First-principles data

With DFT-PBEsol, we obtain for a neutral As interstitial in Al2As7Ga5 [Cm, no. 8] (42 atoms per supercell, pure elements as reference) a defect formation energy of 2.98 eV.
Calculations on CeCoFeP2(100) [I-4m2, no. 119] (d_slab = 5.6 Å) with DFT-PBE (remark: doubtful) yield a surface energy of 1.86 J/m².
Calculations on C3NbTa2(001) [Immm, no. 71] (d_slab = 14.3 Å) with RPBE yield a work function of 3.70 eV.
With PBEsol+D3, we obtain for Sb4Se3TeS2 [Cm] a volume of 25.9 Å³ per atom.
With DFT-r2SCAN, we obtain for Ge replacing Si in titanium monosilicide [Cmmm, no. 65] (25% Ge doping) a density of states within about 0.4 eV of the Fermi level of 0.567 states/eV per atom.
Calculations on TlSe-type indium monotelluride(101) (d_slab = 8.3 Å) with DFT-PBE yield a surface energy of 0.30 J/m².
Calculations on Ca12N4AsP3 [Pm] with DFT-PBEsol yield a mean electron mass of 0.43 electron masses.
With DFT-PBE, we obtain for a neutral W vacancy in C11b tungsten disilicide (27-atom host supercell, W-rich regime) a defect formation energy of 3.18 eV.
Calculations on ordered Ga0.8Al0.2P(11-20) [R3m, no. 160] (d_slab = 7.7 Å) with DFT-HSE06 yield an electron affinity of 3.96 eV.
Calculations on a neutral Y vacancy in AgCs2F6Y [Fm-3m, no. 225] (40 atoms per supercell, pure elements as reference) with SevenNet-l3i5 (machine-learned potential) yield a defect formation energy of 11.99 eV.
With SevenNet-l3i5+D3(BJ) (machine-learned potential), we obtain for a neutral O vacancy (next to 1 Cu, 2 Ga and 1 In) in Cu2GaInO4 [Pmma, no. 51] (32 atoms per supercell, pure elements as reference) a defect formation energy of 3.77 eV.
Calculations on MgCd2Cl6 [P-31m] with SevenNet-0+D3(BJ) (machine-learned potential) yield a shear modulus (Hill average) of 9.41 GPa, a Young's modulus (Hill average) of 24.21 GPa, a highest zone-centre vibration of the computed cell of 248.6 cm⁻¹, an energy of mixing from MgCl2 and CdCl2 in the P-3m1 structure of 5.338 meV/atom and a Poisson's ratio (Hill average) of 0.286.
Calculations on Ge2IrNi3Si2(100) [I4mm, no. 107] (d_slab = 6.9 Å) with DFT-PBE yield a mean distance to the nearest neighbour of 2.385 Å, a distance between the film's outermost nuclei of 4.889 Å and a shortest distance between two atoms of 2.310 Å.
Calculations on Sb substituting for Te (site 2 of 4) in MoTe2 [P21/m] (12.5% Sb) with PBE+D3(BJ) yield a density of states within about 0.4 eV of the Fermi level of 0.374 states/eV per atom.
Calculations on rock salt lithium hydride(001) (d_slab = 10.1 Å) with SevenNet-0 (machine-learned potential) yield a surface energy of 0.11 J/m².
Calculations on SSe7SiSn3 [P1, no. 1] with r²SCAN+D3(BJ) yield a mean electron mass of 0.33 electron masses.
Calculations on ordered Ga0.5Al0.5Sb(11-20) [P3m1, no. 156] (d_slab = 6.6 Å) with DFT-PBE yield an electron affinity of 4.50 eV.
With DFT-PBEsol, we obtain for MnP-type nickel monosilicide(100) (d_slab = 10.4 Å) (remark: doubtful: it includes the strain energy of another functional's geometry) a surface energy of 2.42 J/m².
Calculations on the (11-20) surface of delafossite PdCoO2 [R-3m] (7.0 Å film) with DFT-PBE (remark: doubtful: it includes the strain energy of another functional's geometry) yield a surface energy of 1.51 J/m².
Calculations on Bi substituting for Pb in SrPbNb2O6 [P4/mmm] (1 in 4) with DFT-PBE yield a density of states within about 0.4 eV of the Fermi level of 0.399 states/eV per atom.
Calculations on an ultrathin sheet of BiSbSeTe2 [C2/m, no. 12] (2-layer stack) with BLYP+D3(BJ) yield a hole mass (harmonic mean over directions) of 0.337 m_e.
With HSE06@PBE, we obtain for the (11-20) surface of Mg3SSeTe [P3m1] (8.5 Å film) a calculated band gap of 3.12 eV.
Calculations on Cr replacing Fe in FeGeSc [P31m, no. 157] (1 out of 9) with PET-OMat-S (machine-learned potential) yield a substitution energy of 0.48 eV.
When bulk CoFe (phase not stated) is measured, the band gap is 0 eV (metallic, no gap). With vdW-DF-cx, we obtain for B2 CoFe(110) (d_slab = 9.9 Å) a calculated band gap of 0.00 eV.